DFT results

[HSE06 hybrid DFT] beta-Ga2O3 (space group C2/m), Sn–Ca defect pair (Sn_Ga–Ca_Ga), charge +1, spin 1/2, on the Ga site with 6 O at a mean 2.00 Å and the Ga site with 6 O at a mean 2.00 Å, about C1 symmetry, nucleus: Ca with 6 O at 2.12 to 2.32 Å, part of the defect, 2.3 Å from the atom with the most spin (remark: the isotropic part lacks core polarization): ⁴³Ca Fermi contact coupling = 2.09 MHz, anisotropic ⁴³Ca hyperfine constant b (A∥ = a + 2b) = -0.52 MHz
[HSE06 hybrid DFT] GaN, Ca–Ca defect pair (Ca_Ga–Ca_Ga), charge -1, spin 1/2, about Cs symmetry, nucleus: Ca with 4 N at 2.20 to 2.24 Å, part of the defect, 2.24 Å from the atom with the most spin (remark: the isotropic part lacks core polarization): ⁴³Ca Fermi contact coupling = -17.6 MHz, anisotropic ⁴³Ca hyperfine constant b (A∥ = a + 2b) = -5.85 MHz
[PBEsol on HSE06 geometries] monoclinic HfO2 (space group P21/c), Ca on Hf's site, charge -1, spin 1/2, about C1 symmetry, nucleus: Ca with 7 O at 2.20 to 2.41 Å, part of the defect, 2.28 Å from the atom with the most spin (remark: this charge is never the stable one; the isotropic part lacks core polarization): ⁴³Ca Fermi contact coupling = 1.74 MHz, anisotropic ⁴³Ca hyperfine constant b (A∥ = a + 2b) = -0.21 MHz
[PBEsol on HSE06 geometries] α-Al2O3 (space group R-3c), Ca on Al's site next to Si on Al's site, charge +2, spin 1, about C1 symmetry, nucleus: Ca with 6 O at 2.07 to 2.35 Å, part of the defect, 4.13 Å from the atom with the most spin (remark: the isotropic part lacks core polarization): ⁴³Ca Fermi contact coupling = -7.80 MHz, anisotropic ⁴³Ca hyperfine constant b (A∥ = a + 2b) = -1.62 MHz